First-principles data

TM gives tetragonal Al$_{2}$SiTe in I$\bar{4}$2d (remark: doubtful) an electron effective mass m* of 0.33 m₀.

GGA-PBEsol predicts that rhombohedral Sc$_{2}$GeS in R$\bar{3}$m has an intrinsic resistivity at 300 K of 34.3 μΩ-cm.

PET-OMAD-S (machine-learned potential) gives orthorhombic MoPd in Pmma (remark: without LO-TO splitting) a top zone-centre optical mode of 221 1/cm.

GGA-PBEsol predicts that In2Ga3P3O3 in Pmm2 (remark: without LO-TO splitting) has a top zone-centre optical mode of 768 1/cm.